Crystal; Symmetry; System; Method; d_min(Cu–N), q = +1 [Å]; d_min(Cu–N), q = 0 [Å]; d_min(Cu–B), q = -1 [Å]
h-BN; P63/mmc; interstitial Cu; HSE06 hybrid DFT; 1.97; 1.97; 2.12